First-principles data

When MgLa2SiO6 [#87] (under biaxial strain of -1.2% in the (001) plane) is calculated with DD-r2SCANH+SOC, the calculated bandgap is 5.60 eV.

We ran HISS on YIn6GaN8 [P3m1] and found that its calculated bandgap is 1.74 eV.

We ran HSE06 on LaCuN [#129] and found that its calculated bandgap is 0.00 eV.

We ran HSE03 on ordered MgSe0.5Te0.5 [#122] (under biaxial strain of +1.5% in the (100) plane) and found that its calculated bandgap is 3.00 eV.

When K3F2Br [#71] (+3% [100] uniaxial strain) is calculated with HSE06, the calculated bandgap is 5.82 eV.

We ran r2SCAN on Sr3Ti2HfO9 [#164] and found that its calculated bandgap is 2.69 eV.

We ran DD-r2SCANH on Ga3B2As5 [#119] and found that its calculated bandgap is 0.91 eV.

When Sr2TaNbO7 [#8] (under biaxial strain of -3% in the (001) plane) is calculated with B1WC, the calculated bandgap is 5.69 eV.